AgGaSe2(110) (I-42d)/GeS(100) (Pnma) interface; r²SCAN+rVV10; work of separation W_sep 0.291 J m⁻²; minimum distance across the interface d_min 2.68 angstrom; interfacial dipole 0.377 eV
HfTaC2 (space group R-3m, No. 166); DFT-r2SCAN; −ΔE_rxn with solid Ni 0.00 eV per Ni atom; relative mass increase Δm/m0 for the first Ni uptake step 0.0 %
CaF2(111) (Fm-3m)/Ge(111) (Fd-3m); r²SCAN+rVV10 with HSE06 band edges; VBO (film relative to the substrate) -4.77 eV; CBO (film relative to the substrate) 4.05 eV
Ga0.5625In0.4375As/In0.6875Ga0.3125As0.4375P0.5625, strained to InP (110); HSE06 with spin–orbit coupling; CBO (second layer relative to the first layer) 0.161 eV; VBO (first layer relative to the second layer) 0.208 eV; calculated Eg(first layer) 0.601 eV; calculated Eg(second layer) 0.970 eV
La3BiO6 (space group R-3, No. 148); DFT-HSE06; calculated E_gap 3.87 eV
ordered Hf0.4Zr0.4Ti0.2 (space group Cmcm, No. 63); DFT-r2SCAN; largest atomic magnetic moment 0.68 μ_B; magnetization 0.00 T; modulus of the electron spin polarization P(EF) 0.00 %; energy of the lowest non-ferromagnetic order relative to the ferromagnetic state -9 meV per magnetic atom
P-3m1 SrZn2As2(10-11) on Fd-3m Ge(110), fit 3; r²SCAN+rVV10 with HSE06 band edges; VBO (film relative to the substrate) -0.500 eV; CBO (film relative to the substrate) -0.0839 eV
Ag(111) (Fm-3m)/Na2Te(111) (Fm-3m) interface; r²SCAN+rVV10 (remark: this method failed a lab check: work of separation); work of separation W_sep 0.531 J m⁻²
Ag2MoO4(110) (Fd-3m)/SnO2(100) (P4_2/mnm); r²SCAN+rVV10 with HSE06 band edges; VBO (film relative to the substrate) 1.75 eV; CBO (film relative to the substrate) 2.39 eV
Pb3V2O8 (space group R-3m, No. 166); DFT-r2SCAN; net magnetization 0.00 μB per atom
ZnSe(001)/ErSb interface; r²SCAN with HSE06 band edges (remark: this method failed a lab check: a barrier's change between two contacts on one III–V crystal; this method failed a lab check: a barrier's change between two nitrides or other such compounds on Si or Ge; 4f levels left out); electron barrier height 0.978 eV; hole barrier height 1.31 eV
AlInP2(100) (P-4m2) [zincblende (110)]/Na2Se(111) (Fm-3m) interface, fit 2; r²SCAN+rVV10; work of separation W_sep 0.422 J m⁻²; minimum distance across the interface d_min 2.58 angstrom; interfacial dipole 2.38 eV